Q: What does r2SCAN give for Ti5B2Se (space group I4/mcm)?
A: The mean atomic volume is 13.3 Å3/atom.

Task: estimate the r2SCAN+rVV10 result for Y4MgS2 (space group Cmcm).
Answer: mean atomic volume 25.3 Å3/atom

Task: estimate the r2SCAN result for tetragonal Ga3Co4V (space group I4/mmm).
Answer: mean atomic volume 11.7 Å3/atom

Task: estimate the r2SCAN result for SrZn4Si2 (space group Cmmm).
Answer: mean atomic volume 17.7 Å3/atom

Q: What does r2SCAN give for orthorhombic In3RhLa2 (space group Pmm2)?
A: The mean atomic volume is 26.9 Å3/atom.

Q: What does r2SCAN+rVV10 give for monoclinic Bi3S4Cl (space group C2/m)?
A: The mean atomic volume is 24.5 Å3/atom.

Task: estimate the r2SCAN+rVV10 result for monoclinic Sn2SrBaSe4 (space group P2/m).
Answer: mean atomic volume 30.4 Å3/atom

Q: What does r2SCAN give for orthorhombic Pd5V (space group Cmmm)?
A: The mean atomic volume is 14.7 Å3/atom.

Q: What does r2SCAN give for orthorhombic SnBa2N2 (space group Cmce)?
A: The mean atomic volume is 23.9 Å3/atom.

Task: estimate the r2SCAN result for orthorhombic Sn3AlY4 (space group Pmm2).
Answer: mean atomic volume 27.0 Å3/atom

Q: What does r2SCAN give for trigonal CuAcTeO6 (space group P312)?
A: The mean atomic volume is 13.9 Å3/atom.

Task: estimate the r2SCAN+rVV10 result for InSn2Te4 (space group I-42d).
Answer: mean atomic volume 33.8 Å3/atom

Q: What does r2SCAN give for Ca4MgAl2 (space group R-3m)?
A: The mean atomic volume is 30.4 Å3/atom.

Q: What does r2SCAN give for tetragonal GaIn4Pt (space group I41/amd)?
A: The mean atomic volume is 23.0 Å3/atom.

Q: What does r2SCAN give for cubic ZnAu2Mg (space group Fm-3m)?
A: The mean atomic volume is 16.4 Å3/atom.

Task: estimate the r2SCAN result for monoclinic TcBi3O7 (space group P21).
Answer: mean atomic volume 14.4 Å3/atom

Q: What does r2SCAN+rVV10 give for KLaSiSe4 (space group P21)?
A: The mean atomic volume is 28.8 Å3/atom.

Task: estimate the r2SCAN result for orthorhombic KRbF3 (space group Imma).
Answer: mean atomic volume 21.4 Å3/atom

Q: What does r2SCAN+U+rVV10 give for triclinic V6O5F19 (space group P1)?
A: The mean atomic volume is 12.3 Å3/atom.

Q: What does r2SCAN give for tetragonal AlInNi6 (space group P4/mmm)?
A: The mean atomic volume is 11.8 Å3/atom.

Task: estimate the r2SCAN result for monoclinic SnInCu (space group P21/m).
Answer: mean atomic volume 21.6 Å3/atom

Q: What does r2SCAN+U give for K4Mg3MnF12 (space group Im-3m)?
A: The mean atomic volume is 13.1 Å3/atom.

Task: estimate the r2SCAN result for tetragonal ZnCdMg2S4 (space group I-42m).
Answer: mean atomic volume 22.5 Å3/atom

Task: estimate the r2SCAN+rVV10 result for cubic Mo4GaTe8 (space group F-43m).
Answer: mean atomic volume 25.1 Å3/atom

Q: What does r2SCAN give for monoclinic PuSc2K3S6 (space group C2/m)?
A: The mean atomic volume is 24.5 Å3/atom.

Task: estimate the r2SCAN result for SrPt3Ge (space group I4mm).
Answer: mean atomic volume 19.3 Å3/atom

Task: estimate the r2SCAN result for tetragonal BiAgF4 (space group I41/amd).
Answer: mean atomic volume 15.1 Å3/atom

Q: What does r2SCAN give for monoclinic In3Ag2La2 (space group C2/m)?
A: The mean atomic volume is 25.7 Å3/atom.

Q: What does r2SCAN+rVV10 give for p-dichlorobenzene (C6H4Cl2) (space group P21/c)?
A: The mean atomic volume is 12.2 Å3/atom.

Task: estimate the r2SCAN result for cubic Al4Cu4Ba3 (space group I-43m).
Answer: mean atomic volume 23.4 Å3/atom

Task: estimate the r2SCAN result for Ra2HgF8 (space group Immm).
Answer: mean atomic volume 16.4 Å3/atom

Q: What does r2SCAN give for orthorhombic Ga4Pt5Ba2 (space group Fmmm)?
A: The mean atomic volume is 20.6 Å3/atom.